Computed values

According to HSE06 hybrid DFT, the Ir_Ge defect in orthorhombic GeSe (remark: this charge state isn't settled) has a shortest Ir–Se separation, defect charge +1 of 2.49 Å, an off-center displacement of Ir (charge state +1) of 1.04 Å, a shortest Ir–Ge separation, defect charge -1 of 2.45 Å and an off-center displacement of Ir (charge state -1) of 1.08 Å.

At the r2SCAN+rVV10 level, Ir on Bi's site in rhombohedral Bi2Se3 shows a shortest Ir–Se separation, defect charge +1 of 2.51 Å, an off-center displacement of Ir (charge state +1) of 0.31 Å, a shortest Ir–Se separation, defect charge 0 of 2.53 Å and an off-center displacement of Ir (charge state 0) of 0.32 Å.

At the HSE06 hybrid DFT level, the Ir_Mg defect in ordered Mg0.25Zn0.75Se (space group P-43m, cubic) (alloy with ordered site occupancies) shows a shortest Ir–Se separation, defect charge +2 of 2.38 Å, an off-center displacement of Ir (charge state +2) of 0.11 Å, a shortest Ir–Se separation, defect charge +1 of 2.42 Å, an off-center displacement of Ir (charge state +1) of 0.01 Å, a shortest Ir–Se separation, defect charge 0 of 2.48 Å and an off-center displacement of Ir (charge state 0) of 0.00 Å.